Pt$_{2}$Eu$_{3}$ (space group R$\bar{3}$) was studied in r2SCAN meta-GGA, where its computed band gap equals 0.0 eV. YCe$_{2}$Li$_{3}$Se$_{6}$ (space group C2/m) was studied in r2SCAN meta-GGA, where its computed band gap equals 0.9 eV.